When Heusler AlMnRh2 is calculated with r2SCAN, the largest local moment is 3.88 μB, the μ_0M_s is 0.00 T, the abs((N_↑ − N_↓)/(N_↑ + N_↓)) at EF is 0.0 % and the FM stabilisation energy against the most favourable competing order is -20 meV per magnetic atom.

We ran PBE on Co3P (space group I-4) and found that its heat of formation is -0.34 eV atom⁻¹.

When V4O3(PO4)2 (space group P-1) is calculated with r2SCAN+rVV10, the heat of formation is -2.63 eV atom⁻¹.

When Na2S3Ti (space group C2/m) is calculated with HSE06, the heat of formation is -1.42 eV atom⁻¹.

When O6SrTc2 (space group P-31m) is calculated with r2SCAN (remark: the magnetic order is undecided), the largest local moment is 1.20 μB, the μ_0M_s is 0.00 T, the abs((N_↑ − N_↓)/(N_↑ + N_↓)) at EF is 0.0 % and the FM stabilisation energy against the most favourable competing order is -1 meV per magnetic atom.

When Cs3Sn3Bi (space group R3m) is calculated with HSE06, the calculated Eg (direct) is 1.46 eV.

Measurements on LiF (rock salt, Fm-3m) find a formation enthalpy of -146 kcal/mol, or -3.17 eV/atom. We ran HSE06 on lithium fluoride (space group Pm-3n) and found that its heat of formation is -3.04 eV atom⁻¹.

We ran r2SCAN on Au7In2Pt (space group Amm2) (NM calculation) and found that its volumetric mass density is 16.74 g/cm^3, its E_coh is 3.59 eV atom⁻¹ and its N(EF) is 0.287 per eV per atom.

When CsBa2SnS4Cl (space group I4/mcm) is calculated with r2SCAN+rVV10, the heat of formation is -1.86 eV atom⁻¹.

We ran r2SCAN on cubic calcium difluoride and found that its net spin moment is 0.00 μ_B/atom.

When Ba2F12Ni3 (space group P-1) is calculated with r2SCAN+U, the volumetric mass density is 4.73 g/cm^3 and the energy above the convex hull of competing phases is 17 meV atom⁻¹.

When AuKO (space group I4/mmm) is calculated with r2SCAN+rVV10, the volumetric mass density is 6.63 g/cm^3, the energy above the convex hull of competing phases is -30 meV atom⁻¹ and the E_coh is 3.47 eV atom⁻¹.